Calculated properties

## cubic intermetallic Ca11Ga7 in Fm-3m
r²SCAN results
Ga 4s orbital occupancy per atom: 1.5
occupied Ga 4s band center relative to the Fermi level: -5.53 eV
Ga 4p orbital occupancy per atom: 3.2
occupied Ga 4p band center relative to the Fermi level: -1.37 eV

## tetragonal intermetallic ZrRuAu2 in P4/mmm
r²SCAN results
Zr 4d orbital occupancy per atom: 3.0
occupied Zr 4d band center relative to the Fermi level: -3.48 eV
Ru 4d orbital occupancy per atom: 7.6
occupied Ru 4d band center relative to the Fermi level: -2.25 eV
Au 5d orbital occupancy per atom: 9.6
occupied Au 5d band center relative to the Fermi level: -5.61 eV

## Sc8Ru2In in Imm2
r²SCAN results
In 5p orbital occupancy per atom: 3.0
occupied In 5p band center relative to the Fermi level: -2.13 eV

## monoclinic intermetallic TaNi4Ga in C2/m
r²SCAN results
Ga 4p orbital occupancy per atom: 2.7
occupied Ga 4p band center relative to the Fermi level: -4.10 eV

## tetragonal CeBiOSe2 in P4/nmm
r²SCAN results
Ce 5d orbital occupancy per atom: 1.3
occupied Ce 5d band center relative to the Fermi level: -4.35 eV
Ce 4f orbital occupancy per atom: 1.1
occupied Ce 4f band center relative to the Fermi level: -0.67 eV
Bi 6s orbital occupancy per atom: 1.9
occupied Bi 6s band center relative to the Fermi level: -11.45 eV

## tetragonal calcium cobalt iridium germanide CaCoIrGe2 in I-4m2
r²SCAN results
Co 3d orbital occupancy per atom: 8.0
occupied Co 3d band center relative to the Fermi level: -1.63 eV
Ir 5d orbital occupancy per atom: 8.2
occupied Ir 5d band center relative to the Fermi level: -3.36 eV
Ge 4s orbital occupancy per atom: 1.5
occupied Ge 4s band center relative to the Fermi level: -9.44 eV

## tetragonal intermetallic CrFePd14 in P4/mmm
r²SCAN results
Cr 3d orbital occupancy per atom: 4.8
occupied Cr 3d band center relative to the Fermi level: -2.02 eV
Fe 3d orbital occupancy per atom: 6.3
occupied Fe 3d band center relative to the Fermi level: -4.15 eV
Pd 4d orbital occupancy per atom: 9.3
occupied Pd 4d band center relative to the Fermi level: -2.68 eV

## tetragonal chromium molybdenum oxide CrMoO4 in I41md
r²SCAN+U results
Cr 3d orbital occupancy per atom: 4.0
occupied Cr 3d band center relative to the valence band maximum: -2.66 eV
Mo 4d orbital occupancy per atom: 3.5
occupied Mo 4d band center relative to the valence band maximum: -4.57 eV
O 2p orbital occupancy per atom: 4.9
occupied O 2p band center relative to the valence band maximum: -4.02 eV